First-principles data

amorphous In-Zn-O with In:Zn = 1:2, O atom (neighbours Zn at 1.96 Å (which has 4 O), Zn at 2.00 Å (5 O), In at 2.19 Å (6 O), In at 2.31 Å (6 O); H at 2.23 Å; 2.23 Å from the defect) at interstitial H (charge 0; as H on metal; nearest metals Zn at 1.7 Å, In at 2.1 Å, In at 2.5 Å, Zn at 2.9 Å and Zn at 3.0 Å) / LAK on r2SCAN geometries (remark: a learned potential made the glass; the structure isn't a minimum in HSE06; this form is never the stable one in HSE06) / net s spin on the atom (in its PAW sphere) 0.006 electrons / net p spin on the atom (in its PAW sphere) 0.144 electrons
Si(NH2)2F-NHSiH3 + HF reaction in water (Si–N bond breaking, silicon nitride cluster model), 4 additional explicit waters, etchant concentration 1 mol/L, associative mechanism, alternative to the lowest-energy path located / ωB97M-V/C-PCM//B3LYP-D4 (remark: this method missed its lab check; ωB97M-V's Si-N barriers are far below those from measured etch rates) / Gibbs energy barrier at 25 °C (largest rise from the reactants or any minimum reached first) 75.3 kJ/mol
bixbyite In2O3 (space group Ia-3), interstitial Cu, charge +1 / PBEsol (partly with r2SCAN force constants) + T-matrix (remark: not checked against measurements; the defect's scattering is probably a little low; a weak resonance can come from the cell's size; rough, as an atom is too loosely held to be harmonic) / resonant phonon-scattering frequency 1.1 THz
InAs:Mg (F-43m, N_Mg = 6.6×10²⁰ cm⁻³, 3.7% of In sites), non-SOC calculation, ordered array of charge-neutral dopants, undoped r2SCAN+rVV10 cell parameters / TASK on r2SCAN geometries (remark: not checked against measurements) / number of free holes per dopant 1
vapor-phase conversion of GeCl4 and Al(C2H5)3 into GeCl3CH2CH3 and Al(C2H5)2Cl by exchange of ligands / ωB97M-V//ωB97X-D3(BJ) (remark: not checked against measurements) / reaction enthalpy at 298 K -137.5 kJ/mol / Gibbs energy of reaction at 100 °C and 1 bar -143.8 kJ/mol / Gibbs energy of reaction at 200 °C and 1 bar -145.5 kJ/mol / Gibbs energy of reaction at 300 °C and 1 bar -147.2 kJ/mol / Gibbs energy of reaction at 400 °C and 1 bar -148.9 kJ/mol
rutile GeO2, P in an interstitial position / r2SCAN with HSE06 band edges (remark: a lower state may be missing) / highest stable charge 5 e / lowest stable charge 0.00 e
cubic Mo (space group Im-3m, cubic) / RPBE on rescaled r2SCAN geometries (remark: not checked against measurements) / bulk ballistic conductance per area at 300 K (along [1-1-1]) 1.22 ×10¹⁵ S/m²
reaction 2 NiCp2(g) + 3/2 SiH3Cl(g) → Ni2Si(s) + 4 CpH(g) + 1/2 SiHCl3(g) / ωB97M(2) with measured sublimation enthalpies and rev-vdW-DF2's formation energy of the solid (remark: the same calculation in ωB97M-V missed its lab check) / reaction enthalpy at 298 K -1.54 eV